Hf2ZrAl [P4/mmm], (101) surface, ending in half a plane of HfAl over HfZr by DFT-r2SCAN => workfunction 3.93 eV
SrAlGe [P-6m2], (10-11) surface, ending in Ge over Sr by DFT-r2SCAN => workfunction 3.57 eV
Cr3Al(110) slab [Pm-3n, no. 223], top layer 2 Al, then 2 Cr by DFT-r2SCAN => workfunction 4.32 eV
SmCoIn5(001) slab [P4/mmm, no. 123], top layer 2 In, then Co by DFT-r2SCAN => workfunction 4.03 eV
Mg4Ag2In5(100) slab [P2/m, no. 10], top layer a half-occupied layer of In, then Mg by DFT-r2SCAN => workfunction 3.96 eV
MnNi6Ge(001) slab [P4/mmm, no. 123], top layer MnNi2Ge, then 4 Ni by DFT-r2SCAN => workfunction 4.52 eV
shandite-type Pd3Tl2S2(0001) slab, top layer S, then Pd3Tl by DFT-r2SCAN => workfunction 5.47 eV
Cu2C3S3(100) slab [P-1, no. 2], top layer a half-occupied layer of Cu, then S by DFT-r2SCAN => workfunction 5.36 eV